First-principles data

The C_N–Va_N pair in cubic boron nitride (charge +2, atom: C with 4 B at 1.48 to 1.64 Å, part of the defect) was studied in PBEsol ΔSCF on r2SCAN geometries (remark: such values missed their lab check), where its C 1s BE shift referenced to the carbon-on-nitrogen defect with charge -1 equals 2.48 eV.

A C atom (bonded to O and 2 C, and to Si of the surface) of intact adsorbed hexafluoroacetylacetone (enol) on clean Si(100)-p(2×2) with buckled dimers (surface coverage 0.85 nm⁻²) was studied in r2SCAN ΔSCF on r2SCAN+rVV10 geometries (remark: not checked against measurements), where its C 1s core-electron binding energy (CEBE) shift relative to C attached to O and 2 C in hexafluoroacetylacetone vapor, with heavy neighbors 1.31, 1.36 and 1.52 Å away equals -2.86 eV, its initial-state part of the C 1s shift (relative to C bonded to O and 2 C in gaseous Hhfac, 1.31, 1.36 and 1.52 Å from its heavy neighbours) equals -0.91 eV and its final-state (screening) part of the C 1s shift (relative to C bonded to O and 2 C in gaseous Hhfac, 1.31, 1.36 and 1.52 Å from its heavy neighbours) equals -1.95 eV.

A C atom (bonded to 3 H and N; one of 8 alike) of intact adsorbed Zr(NMe2)4 on a-InGaZnO4 (6.9 OH/nm²) (surface coverage 0.86 nm⁻²) was studied in r2SCAN ΔSCF on r2SCAN+rVV10 geometries (remark: not checked against measurements; one small patch, and a learned potential made the glass; the surface is metastable, as it has a lower form; at best metastable, as a reacted form is lower), where its binding-energy shift of the C 1s photoelectron peak relative to the C site bonded to 3 H and N in the gas-phase TDMAZ precursor equals -0.43 eV, its initial-state C 1s binding-energy shift vs. C bound to 3 H and N in Zr(NMe2)4(g) equals 0.39 eV and its final-state (screening) part of the C 1s shift (relative to C bonded to 3 H and N in gaseous Zr(NMe2)4) equals -0.82 eV.

A C atom (bonded to H, 2 C and Hf; one of 5 alike) of intact adsorbed HfCp(NMe2)3 on (2×2)-O_hcp/Ru(0001) at θ_O = 0.25 (surface coverage 0.99 nm⁻²) was studied in r2SCAN ΔSCF on r2SCAN+rVV10 geometries (remark: not checked against measurements), where its core-level C 1s binding-energy shift (relative to C bonded to H, 2 C and Hf in gaseous HfCp(NMe2)3, after adding the adsorbate-free surface's work function) equals -0.16 eV, its initial-state part of the C 1s shift (relative to C bonded to H, 2 C and Hf in gaseous HfCp(NMe2)3, after adding the adsorbate-free surface's work function) equals 1.51 eV and its final-state (screening) part of the C 1s shift (relative to C bonded to H, 2 C and Hf in gaseous HfCp(NMe2)3, after adding the adsorbate-free surface's work function) equals -1.67 eV.

Within PBEsol ΔSCF on r2SCAN+rVV10 geometries, a C atom (bonded to O and Mo, and to Ni and Al of the surface; one of 2 alike) of intact adsorbed Mo(CO)6 on clean NiAl(110) (surface coverage 1.08 nm⁻²) (remark: not checked against measurements; at best metastable, as a reacted form is lower) is found to have a C 1s core-level shift (work function of the adsorbate-free surface added) with respect to C bound to O and Mo in gaseous molybdenum hexacarbonyl of -3.00 eV.

A C atom (bonded to H and 2 C, and to Rh of the surface; C-C 1.47 to 1.50 Å, C-surface Rh 2.09 Å) of intact adsorbed Ru(EtCp)2 on pristine rhodium (111) substrate (surface coverage 1.01 nm⁻²) was studied in RPBE ΔSCF on r2SCAN+rVV10 geometries (remark: not checked against measurements; partly dissociated, with a bond stretched by over 18%), where its C 1s XPS chemical shift vs. C bonded to H, 2 C and Ru in the free Ru(EtCp)2 molecule (non-hydrogen neighbours at 1.43, 1.43 and 2.18 Å), after addition of the work function of the adsorbate-free surface equals -1.06 eV.

C on O's site next to interstitial H in alpha-Al2O3 (R-3c) (charge +3, atom: C with 1 H at 1.06 Å, 2 O at 1.47 to 1.51 Å and 2 Al at 2.14 to 2.25 Å, part of the defect) was studied in PBEsol ΔSCF on r2SCAN geometries (remark: such values missed their lab check; less sure, as charge may have moved towards the hole), where its C 1s BE shift referenced to the carbon-on-aluminum defect with charge +1 equals -2.89 eV.

Within r2SCAN ΔSCF on r2SCAN+rVV10 geometries, a C atom (in C6H6N; bonded to H and 2 C; one of 5 alike) of the adsorbed product of the step OH* + aniline → NHPh* + H2O on hydroxylated β-Ga2O3(010), with 5.8 terminal OH and 5.8 bridging OH per nm² (coverage 0.73 per nm²) (remark: not checked against measurements; the product may have lower forms) is found to have a core-level C 1s binding-energy shift (relative to C bonded to H and 2 C in gaseous aniline, 1.39 and 1.40 Å from its heavy neighbours) of -1.17 eV, an initial-state part of the C 1s shift (relative to C bonded to H and 2 C in gaseous aniline, 1.39 and 1.40 Å from its heavy neighbours) of -0.06 eV and a final-state (screening) part of the C 1s shift (relative to C bonded to H and 2 C in gaseous aniline, 1.39 and 1.40 Å from its heavy neighbours) of -1.11 eV.